Simulation summary

We ran TASK on orthorhombic VMgO₃ (space group Cmcm, no. 63) and found that its maximum site-projected spin moment is 1.132 μB.
We ran rSCAN on orthorhombic PdV₅Nb₃ (space group Imm2, no. 44) and found that its DOS within ~0.4 eV of EF is 1.060 states/eV per atom.
We ran r²SCAN on tetragonal double perovskite barium yttrium tantalate(1 0 0) (film thickness 8.9 Å) and found that its E_surf is 1.25 J/m^2.
When Ba2Rh (space group P-3m1) is calculated with PET-OMAD-S (machine-learned potential), the isotropic shear modulus μ (Hill approximation) is 18.03 GPa, the Hill Young's modulus EH is 39.80 GPa, the elastic modulus C11 is 33.76 GPa, the elastic modulus C12 is 9.02 GPa, the elastic modulus C13 is -3.99 GPa and the elastic modulus C33 is 88.28 GPa.